Computed values

Compound & Case & Method & Remark & in-plane surface stress τ in the direction of the 5.92 Å cell vector (positive in tension) [N/m] & Surface stress perpendicular to the 5.92 Å cell edge (tensile positive) [N/m] & Magnitude of the surface shear stress along the 5.92 Å cell edge [N/m] \\
\hline
(110) slab in vacuum with 10 cation layers cleaved from bulk rock-salt MgO (space group Fm-3m) & 5 adsorbed H$_{2}$O per face in a 2×2 cell (50 Å²) & r2SCAN+rVV10 & not checked against measurements & -2.92 & -1.75 & 0.00 \\